{"formula": "AlCu₂BS₄", "sg": "C2, monoclinic", "xc": "DFT (PBEsol)", "threshold energy for strong absorption (10 per micrometer) [eV]": 2.842, "reflectance at 589 nm [%]": 27.23, "refractive index at 589 nm": 3.183, "imaginary refractive index (589 nm)": 0.018, "refractive index at 193 nm": 2.946, "imaginary refractive index (193 nm)": 1.625}
{"formula": "Ga₄N₂PAs", "sg": "P3m1, trigonal", "xc": "r2SCAN meta-GGA", "ΔHf [eV/atom]": -0.24}
{"formula": "CuSr₂Sb", "sg": "Fm3̄m, cubic", "xc": "WC", "bulk modulus K [GPa]": 39}
{"formula": "strontium orthogermanate", "sg": "Ama2, orthorhombic", "xc": "DFT (PBEsol)", "ΔHf [eV/atom]": -2.57}
{"formula": "Sc4Co2PdZn", "sg": "R-3m", "case": "spins alternating (0001) planes", "xc": "vdW-DF2", "N(E) within ~0.4 eV of EF [states/eV per atom]": 0.706, "maximum local spin moment [μ_B]": 0.000}
{"formula": "Ta2Co3NiSi4", "sg": "P-4m2", "xc": "DFT (PBEsol)", "atomic volume [Å³/atom]": 12.5}
{"formula": "zinc metatitanate", "sg": "I4/mcm, tetragonal", "xc": "HSE06 hybrid DFT", "calculated E_gap [eV]": 3.14, "observed": "ZnTiO3 (R-3): band gap = 3.1 eV"}
{"formula": "Co₂Ni", "sg": "Fd3̄m, cubic", "xc": "DFT (PBEsol)", "ΔHf [eV/atom]": 0.25}
{"formula": "InGa4Sb5", "sg": "Cm", "xc": "MACE-MPA-0 (machine-learned potential)", "atomic volume [Å³/atom]": 31.0}
{"formula": "BiCr₂Te₆", "sg": "P3̄1m, trigonal", "case": "opposite spins on successive (0001) layers", "xc": "DFT-LDA", "N(E) within ~0.4 eV of EF [states/eV per atom]": 0.448, "maximum local spin moment [μ_B]": 3.022}
{"formula": "MgZnO2", "sg": "C2/m", "case": "+3% biaxial strain in the (001) plane", "xc": "r2SCAN meta-GGA", "effective mass of electrons [mₑ]": 0.28}
{"formula": "BiGaCo₂Nb₂", "sg": "I4̄2d, tetragonal", "xc": "MACE-MPA-0 (machine-learned potential)", "VRH shear modulus G [GPa]": 72.38, "Hill Young's modulus EH [GPa]": 190.6, "elastic stiffness coefficient c11 [GPa]": 272.1, "elastic stiffness coefficient c12 [GPa]": 120.0, "elastic stiffness coefficient c13 [GPa]": 122.0, "elastic stiffness coefficient c33 [GPa]": 288.7}